Calculated properties

r²SCAN gives Cu2NiSn (P4/mmm) an electrons per atom (filled shells, Cu 3d) of 9.8, a band centre from the Fermi level (filled shells, Cu 3d) of -3.35 eV, an electrons per atom (filled shells, Ni 3d) of 9.0, a band centre from the Fermi level (filled shells, Ni 3d) of -1.77 eV, an electrons per atom (filled shells, Sn 5s) of 1.5 and a band centre from the Fermi level (filled shells, Sn 5s) of -8.46 eV.

r2SCAN+U gives Ca2NiTeO6 (P21/c) an electrons per atom (filled shells, Ni 3d) of 8.2, a band centre from the valence band top (filled shells, Ni 3d) of -2.52 eV, an electrons per atom (filled shells, Te 5s) of 0.7, a band centre from the valence band top (filled shells, Te 5s) of -9.32 eV, an electrons per atom (filled shells, Te 5p) of 1.2 and a band centre from the valence band top (filled shells, Te 5p) of -5.40 eV.